Computed values

* HgCd4SSe4 (No. 44): GGA-PBEsol mean atomic volume 28 Å^3/atom
* B19 TiPt: r²SCAN DOS within ~0.2 eV of EF 0.864 states/eV per atom, average vF 3.696 10⁵ m/s
* MgTiPt6 (No. 123): GGA-PBEsol compression modulus 238 GPa
* TaRuAl (No. 63): r²SCAN electron-phonon resistivity at 300 K 38 micro-ohm cm
* BaSrZn3O5 (No. 38): r²SCAN enthalpy of formation -1.9 eV/atom
* Mn3HgTe4 (Pm): HSE (remark: not the ground state) calculated band gap Eg 1.1 eV
* Co6Zn3Si2Ge (Cmmm): HSE12 DOS within ~0.4 eV of EF 0.292 states/eV per atom
* Si6GeCSn4 (No. 5): HISS (remark: doubtful) calculated Eg^dir 0.416 eV